Computed values

Within r2SCAN, PdCu7 (Fm-3m) is found to have a λ_e-ph of 0.100 and an electron mean free path λ (300 K) of 44.20 nm.
Within r2SCAN, CoPd3Si8 (Cmmm) is found to have a λ_e-ph of 0.381 and an electron mean free path λ (300 K) of 10.43 nm.
TaGe2 (Fddd) was studied in r2SCAN, where its λ_e-ph equals 0.501 and its electron mean free path λ (300 K) equals 5.715 nm.
Ti3InB4 (Pmmm) (in the Sc3InB4 lattice) was studied in PBEsol, where its λ_e-ph equals 0.296 and its electron mean free path λ (300 K) equals 5.970 nm.
Within r2SCAN, AgAl (P2/m) is found to have a λ_e-ph of 0.407 and an electron mean free path λ (300 K) of 12.04 nm.
Within PBEsol, ruthenium monoboride (Immm) is found to have a λ_e-ph of 0.219 and an electron mean free path λ (300 K) of 17.89 nm.
Within PBEsol, Ba3La (Pmm2) (in the Ba3Sr lattice) (remark: doubtful) is found to have a λ_e-ph of 0.584 and an electron mean free path λ (300 K) of 2.260 nm.
Ir2PtCuAl2 (C2) was studied in r2SCAN, where its λ_e-ph equals 0.317 and its electron mean free path λ (300 K) equals 9.098 nm.
Pt7Ga (Fm-3m) (in the Rh7Ga lattice) was studied in r2SCAN, where its λ_e-ph equals 0.388 and its electron mean free path λ (300 K) equals 5.624 nm.
TiSn2 (Fddd) was studied in r2SCAN, where its λ_e-ph equals 0.258 and its electron mean free path λ (300 K) equals 10.57 nm.
Nb3In (Cmmm) was studied in r2SCAN, where its λ_e-ph equals 0.836 and its electron mean free path λ (300 K) equals 3.401 nm.
Within r2SCAN, Hf2LiGa (Fm-3m) is found to have a λ_e-ph of 0.263 and an electron mean free path λ (300 K) of 6.821 nm.
HfTiB4 (Immm) was studied in r2SCAN, where its λ_e-ph equals 0.120 and its electron mean free path λ (300 K) equals 39.26 nm.
V6RhCo (Pm-3) was studied in PBEsol, where its λ_e-ph equals 0.337 and its electron mean free path λ (300 K) equals 4.382 nm.
WV2C3 (Cm) was studied in r2SCAN (remark: doubtful), where its λ_e-ph equals 1.282 and its electron mean free path λ (300 K) equals 1.212 nm.
Pt2GeSi (Pmn21) (on the lattice of Ni2GeSi) was studied in PBEsol, where its λ_e-ph equals 0.286 and its electron mean free path λ (300 K) equals 13.49 nm.
HfAg2In (Fm-3m) was studied in PBEsol (remark: doubtful: two programs disagree under PBEsol), where its λ_e-ph equals 0.355.
AlCu (P21/m) was studied in r2SCAN, where its λ_e-ph equals 0.307 and its electron mean free path λ (300 K) equals 19.13 nm.
Ta3W (P2/m) was studied in PBEsol, where its λ_e-ph equals 0.613 and its electron mean free path λ (300 K) equals 5.682 nm.
TaMo3 (Cmcm) was studied in PBEsol, where its λ_e-ph equals 0.249 and its electron mean free path λ (300 K) equals 18.62 nm.
Within r2SCAN, AgAl7 (Cmmm) (in the CuAl7 lattice) is found to have a λ_e-ph of 0.368 and an electron mean free path λ (300 K) of 17.06 nm.
TiMo7 (Cmmm) was studied in r2SCAN, where its λ_e-ph equals 0.239 and its electron mean free path λ (300 K) equals 18.18 nm.
Mg7Ga (Fm-3m) was studied in r2SCAN, where its λ_e-ph equals 0.411 and its electron mean free path λ (300 K) equals 13.39 nm.
MgScPt (Cmcm) was studied in r2SCAN, where its λ_e-ph equals 0.349 and its electron mean free path λ (300 K) equals 6.754 nm.
Sc2Ir (I4/mmm) was studied in r2SCAN (remark: doubtful), where its λ_e-ph equals 0.417.
Within r2SCAN, Ti2TaCN2 (Imm2) is found to have a λ_e-ph of 0.629 and an electron mean free path λ (300 K) of 4.467 nm.
Within r2SCAN, alpha-tantalum metal is found to have a λ_e-ph of 1.012 and an electron mean free path λ (300 K) of 3.384 nm. When it is measured, the electron–phonon coupling constant is 0.73 (tunnelling).
TiMo2B4 (Immm) was studied in r2SCAN, where its λ_e-ph equals 0.448 and its electron mean free path λ (300 K) equals 7.867 nm.
Within r2SCAN, ruthenium(IV) oxide (P42/mnm) (+2% isotropic strain within the (110) plane) is found to have a λ_e-ph of 0.504 and an electron mean free path λ (300 K) of 5.548 nm.
Within r2SCAN, PtRh3 (Pmm2) is found to have a λ_e-ph of 0.732 and an electron mean free path λ (300 K) of 2.886 nm.
TaTi3C2 (Pm) (in the HfTi3C2 lattice) was studied in PBEsol, where its λ_e-ph equals 0.576 and its electron mean free path λ (300 K) equals 3.591 nm.
titanium monoselenide (Pnma) was studied in r2SCAN (remark: doubtful), where its λ_e-ph equals 0.244 and its electron mean free path λ (300 K) equals 4.767 nm.